Na2CuP in Cmcm by r²SCAN+rVV10 → lowest optical phonon frequency 109 cm-1, frequency of the highest optical mode at the Γ point (LO–TO splitting included) 400 cm-1, frequency of Na vibrating in phase with its periodic images 162 cm-1
ZrNBr in Pmmn by r²SCAN+D4 → lowest optical phonon frequency 51 cm-1, frequency of the highest optical mode at the Γ point (LO–TO splitting included) 703 cm-1, total width of the hyperbolic bands 341 cm-1
BiLuCa₂O₆ in No. 148 by r²SCAN+rVV10 → lowest optical phonon frequency 123 cm-1, frequency of the highest optical mode at the Γ point (LO–TO splitting included) 672 cm-1, total width of the hyperbolic bands 248 cm-1
uranyl metavanadate in No. 12 by r²SCAN+rVV10 → lowest optical phonon frequency 25 cm-1, frequency of the highest optical mode at the Γ point (LO–TO splitting included) 1067 cm-1
vanadium(V) oxide in No. 57 by r²SCAN+rVV10 → lowest optical phonon frequency 48 cm-1, frequency of the highest optical mode at the Γ point (LO–TO splitting included) 1006 cm-1
BN in Cmme by r²SCAN+D4 → lowest optical phonon frequency 124 cm-1, frequency of the highest optical mode at the Γ point (LO–TO splitting included) 1653 cm-1, total width of the hyperbolic bands 435 cm-1
orthorhombic sodium fluoroborate by r²SCAN+rVV10 → lowest optical phonon frequency 39 cm-1, frequency of the highest optical mode at the Γ point (LO–TO splitting included) 1187 cm-1, total width of the hyperbolic bands 187 cm-1
GeO₅S in No. 15 by r²SCAN+D4 → lowest optical phonon frequency 69 cm-1, frequency of the highest optical mode at the Γ point (LO–TO splitting included) 1252 cm-1, total width of the hyperbolic bands 411 cm-1, lowest polar phonon frequency 135 cm-1
AgCNO in Cmcm by r²SCAN+rVV10 → lowest optical phonon frequency 20 cm-1, frequency of the highest optical mode at the Γ point (LO–TO splitting included) 2207 cm-1, total width of the hyperbolic bands 173 cm-1, lowest polar phonon frequency 47 cm-1
NbIrSr₂O₆ in No. 87 by r²SCAN+rVV10 → lowest optical phonon frequency -41 cm-1, frequency of the highest optical mode at the Γ point (LO–TO splitting included) 825 cm-1
BeN₃Br in No. 15 by r²SCAN+rVV10 → lowest optical phonon frequency 51 cm-1, frequency of the highest optical mode at the Γ point (LO–TO splitting included) 2420 cm-1, total width of the hyperbolic bands 390 cm-1, lowest polar phonon frequency 387 cm-1
K3OCl in Pnma by r²SCAN+rVV10 → lowest optical phonon frequency 41 cm-1, frequency of the highest optical mode at the Γ point (LO–TO splitting included) 350 cm-1, frequency of K vibrating in phase with its periodic images 129 cm-1
LiAlC₂N₄ in No. 12 by r²SCAN+rVV10 → lowest optical phonon frequency 203 cm-1, frequency of the highest optical mode at the Γ point (LO–TO splitting included) 2314 cm-1, total width of the hyperbolic bands 542 cm-1
stannic oxide in No. 62 by r²SCAN+rVV10 → lowest optical phonon frequency 51 cm-1, frequency of the highest optical mode at the Γ point (LO–TO splitting included) 771 cm-1, total width of the hyperbolic bands 375 cm-1
beta-cadmium oxalate by r²SCAN+D4 → lowest optical phonon frequency 84 cm-1, frequency of the highest optical mode at the Γ point (LO–TO splitting included) 1746 cm-1, total width of the hyperbolic bands 369 cm-1, lowest polar phonon frequency 86 cm-1
Ti₂O₅C₂N₂ in No. 8 by r²SCAN+rVV10 → lowest optical phonon frequency 93 cm-1, frequency of the highest optical mode at the Γ point (LO–TO splitting included) 2270 cm-1, total width of the hyperbolic bands 710 cm-1, lowest polar phonon frequency 93 cm-1